Simulation summary

Compound, Space group, Theory, Result
(100) La4IrO7 surface, C2/m, DFT (r2SCAN), surface energy per unit area 1.03 J m-2
MgAuZn, Cmcm, DFT (r2SCAN), ΔH_f -0.42 eV/atom
Tl5Cu4S4, I4/m, DFT (r2SCAN), magnetic moment 0.00 μB/atom
Ga2TeSe2, I41md, hybrid DFT (HSE06), calculated lowest direct bandgap 2.68 eV